compound	symmetry	method	remark	result	measured
monoclinic Ca₃C₃S	Cm	DFT (r2SCAN)	-	average Bader charge of Ca 1.47 e; average Bader charge of C -0.96 e; average Bader charge of S -1.52 e	-
monoclinic PtNi₂Ti₃	P2/m	DFT (r2SCAN)	-	magnetization M 0.29 Bohr magnetons per atom	-
triclinic C₁₈H₂₂N₂O₄	P1̄	r2SCAN+rVV10 shifted to the HSE06 gap	-	principal refractive index at 589 nm (31° from b) 1.51; 589 nm index of refraction with vibration direction approximately normal to (100) 1.79; n (λ = 589 nm, E at 29° to c) 1.82	-
tetragonal SnNi₉Sc₂	P4/mmm	DFT (r2SCAN)	-	bandgap calculated with spin–orbit coupling (SOC) 0.00 eV	-
orthorhombic CsHSi₂O₅	Pnma	r2SCAN shifted to the HSE06 gap	-	refractive index in the long-wavelength limit 1.53; ion-clamped dielectric constant 2.34; real refractive index (589 nm) 1.54; double refraction at long wavelengths 0.027; refractive-index anisotropy at 589 nm 0.028; Vd 77	-
HfZr5Si4	P4/m	DFT (r2SCAN)	-	ε″ (interband, 3 eV) 14; ε″ (interband, 5 eV) 11	-
monoclinic Tl₅NaI₆	C2/m	r2SCAN+rVV10	-	Vzz(Na) 0.181 ×10²¹ V/m²; EFG asymmetry (Na) 0.07; Na quadrupolar coupling magnitude 0.456 MHz; highest-frequency Na NQR line 0.228 MHz	-
orthorhombic Pd₃NaSi₂	Imm2	DFT (r2SCAN)	-	Drude plasma frequency 3.07 eV; RMS Fermi velocity 5.47 ×10⁵ m/s; ρ0 × λ 29.6 ×10⁻¹⁶ Ω m²; minimum plasma frequency 2.87 eV; plasma frequency along the direction where it is highest 3.19 eV; ρλ product along the best axis 26.8 ×10⁻¹⁶ Ω m²	-
NaMg4Bi3	R-3m	r2SCAN+rVV10	-	me* (∥ ab) 0.070 mₑ; electron effective mass me* along the c direction 0.12 mₑ	-
tetragonal Au₁₂CuMg₃	P4/mmm	DFT (r2SCAN)	-	Drude plasma frequency 7.23 eV; RMS Fermi velocity 10.8 ×10⁵ m/s; ρ0 × λ 10.5 ×10⁻¹⁶ Ω m²; minimum plasma frequency 7.12 eV; plasma frequency along the direction where it is highest 7.29 eV; ρλ product along the best axis 10.4 ×10⁻¹⁶ Ω m²	-
tetragonal PdMoHf₆	I4/mmm	DFT (r2SCAN)	-	E_f -0.15 eV atom⁻¹	-
triclinic C₉H₁₁N₃O₂	P1̄	r2SCAN+rVV10	-	energy above the ground-state hull 165 meV atom⁻¹; cohesion energy 4.85 eV atom⁻¹; mass density 1.47 g/cm3	-
trigonal Zn₂Ag₄Mg₂Ba₃	P3̄m1	DFT (r2SCAN)	-	average Bader charge of Ba 1.21 e; average Bader charge of Mg 1.24 e; average Bader charge of Ag -1.35 e; average Bader charge of Zn -0.35 e	-
monoclinic Sc₆GeS₃	P2₁/m	DFT (r2SCAN)	-	modulus of rigidity (G) 45.5 GPa; Young's modulus E 116 GPa; transverse contraction ratio 0.27; mass density 3.67 g/cm3; bulk modulus 84.6 GPa; Ranganathan–Ostoja-Starzewski anisotropy index 0.58	-
orthorhombic Cu₂Y	Imma	DFT (r2SCAN)	metallic, and in good metals electrons carry most of the heat	electronic part of the thermal conductivity at 300 K derived from the electrical resistivity via the W–F law 24 W/m-K; Pugh's ratio B/G 4.69; speed of sound (longitudinal) 4.08 km/s; shear wave velocity 1.66 km/s; mean sound velocity vm 1.88 km/s; Debye temperature 216 K; amorphous limit of the lattice thermal conductivity 0.61 W/m-K	Debye temperature = 236 K (polycrystal, calorimetric, heat capacity fit)
monoclinic Sc₆Ge₂P₃Se	C2/m	DFT (r2SCAN)	-	Drude plasma frequency 2.84 eV; RMS Fermi velocity 4.94 ×10⁵ m/s; ρ0 × λ 31.5 ×10⁻¹⁶ Ω m²; minimum plasma frequency 2.12 eV; plasma frequency along the direction where it is highest 3.61 eV; ρλ product along the best axis 18.7 ×10⁻¹⁶ Ω m²	-